compound & symmetry & system & functional & theoretical smallest direct gap [eV] \\
\hline
W4SSe7 & Cm & +3% uniaxial strain along [100] & DFT-PBEsol & 1.174 \\